alpha-Ti (P63/mmc), -1.2% biaxial strain in the (10-10) plane | HISS (remark: without LO-TO splitting) | highest zone-center phonon frequency 198 cm⁻¹
GaAl2P3 (P3m1) | DFT (PBEsol) | lowest optical phonon at the zone centre (negative if imaginary) 79.83 cm⁻¹ | mean lattice thermal conductivity at 300 K 44.38 W/(m K) | lattice thermal conductivity across the c axis at 300 K 49.91 W/(m K) | lattice thermal conductivity along the c axis at 300 K 33.30 W/(m K) | mean lattice thermal conductivity at 300 K with a single isotope of each element 45.38 W/(m K)
monoclinic Ca₂V₂O₇ (C2/m) | r2SCAN meta-GGA | mean distance from the Ca site to its 6 nearest neighbours 2.359 Å
monoclinic KNa₅H₄F₂ (Cm) | r2SCAN meta-GGA | mean distance from K to its 6 nearest neighbours 2.572 Å | mean distance from Na to its 6 nearest neighbours 2.411 Å
tetragonal Y₂Al (I4/mcm), in the unit cell of Y₂Ga | r2SCAN meta-GGA | density of states within about 0.2 eV of the Fermi level 1.279 states/eV per atom | Drude plasma energy (mean over directions) 3.179 eV | Drude plasma energy (in the basal plane) 2.682 eV | Drude plasma energy (along c) 3.992 eV | resistivity times mean free path, ρλ (mean over directions) 15.55 10⁻¹⁶ Ω m² | resistivity times mean free path, ρλ (in the basal plane) 17.59 10⁻¹⁶ Ω m²
orthorhombic Ga₃PAsBi (Imm2) | HSE06 hybrid DFT | computed smallest direct gap 0.293 eV
SrPt2GeAl (I-4m2) | HSE06 hybrid DFT | bulk modulus 96 GPa
cubic V₂NbFe (Fm3̄m) | RPA@PBEsol (remark: doubtful: it includes the strain energy of another functional's geometry) | formation energy -0.04 eV per atom
monoclinic BaGeAs₂O₈ (C2/m), (001) biaxial strain, ε = -3% | r2SCAN meta-GGA | strain normal to the (001) plane 1.741 %
hexagonal Ta₂P₃ (P6̄m2) | optPBE-vdW | volume 17.3 Å³ per atom
rhombohedral Li₂MgHgF₆ (R3), uniaxially strained by +1% along [0001] | DFT (PBEsol) | energy relative to the unstrained cell 0.202 meV/atom | uniaxial stress, positive in tension 0.572 GPa
Zr2ZnGa5 (Cmmm) | HSE06 hybrid DFT | formation energy -0.45 eV per atom
monoclinic In₄PN₂Sb (Pm) | mBEEF (remark: doubtful: it includes the strain energy of another functional's geometry) | formation energy 0.07 eV per atom
tetragonal ScSbTe (P4/nmm) | rSCAN | density of states within about 0.2 eV of the Fermi level 0.474 states/eV per atom
rhombohedral Sr₂Ir₃Au (R3̄m) | vdW-DF-cx | formation energy -0.33 eV per atom
Pd3Zn2Al (Cmmm) | HSE06 hybrid DFT | volume 14.2 Å³ per atom
monoclinic MgYTeSe (Cm) | r2SCAN meta-GGA | density of states within about 0.4 eV of the Fermi level 0.468 states/eV per atom | highest zone-centre vibration of the computed cell 217.2 cm⁻¹
monoclinic Ir₂SOCl₂ (Pm) | HSE06+D3 (remark: doubtful: the cell and its end members may not have kept one structure) | energy of mixing from IrSCl and IrOCl in the P3m1 structure 6.168 meV/atom
cubic NaCaIrH₆ (F4̄3m) | DFT-LDA (remark: without LO-TO splitting) | highest zone-center phonon frequency 2054 cm⁻¹
trigonal HfSTe (P3m1) | DFT-LDA | volume 24.6 Å³ per atom
triclinic PdSe₂Br₆ (P1̄), under 2 GPa pressure | GW (G₀W₀@r2SCAN) | computed band gap 1.91 eV
B7NP6 (I-4m2), -1.2% uniaxial strain along [001] | DFT (PBEsol) | computed smallest direct gap 0.373 eV
orthorhombic MgRuSn (Pmmm) | DFT (PBEsol) | computed band gap 0.00 eV
rhombohedral Sn₂Hg₂SeTe₃ (R3m) | HSE06 hybrid DFT (remark: doubtful: it includes the strain energy of another functional's geometry) | formation energy -0.18 eV per atom